DFT (r2SCAN) run on (401)-oriented Fe8Co2Cu surface (space group C2/m) finished: surface energy per unit area = 2.49 J m⁻²
DFT (r2SCAN) run on NbCrSi (space group P-62m) finished: incompressibility = 174 GPa
r2SCAN+U+rVV10 run on NiSeO3 (space group Pnma) finished: formation enthalpy = -1.07 eV atom⁻¹ [lab value: NiSeO3 (phase not stated): formation enthalpy = -135.6 kcal/mol (298 K)]
hybrid DFT (HSE06) run on Na3AsS4 (space group I-43m) finished: computed minimum direct energy gap = 2.64 eV
r2SCAN+DMFT at 600 K, paramagnetic run on Mg2RuO4 (space group P4_122), double counting: following, bands: r2scan, kelvin: 600 finished: largest long-lived local moment along one axis in paramagnetic DMFT = 1.72 μ_B, largest unscreened (instantaneous) local moment along one axis within DMFT = 2.06 μ_B
DFT (r2SCAN) run on Ce2Ni5Ga5 (space group Pmmm) finished: volume = 15.4 Å³/atom
diffusion Monte Carlo on cohesion (with LDA's fixed nodes) run on Ba(OH)Br (space group Pnma) finished: cohesive energy E_coh from diffusion quantum Monte Carlo = 4.35 eV atom⁻¹
evGW0 run on MgSn2O5 (space group Cmcm) finished: computed bandgap energy = 4.65 eV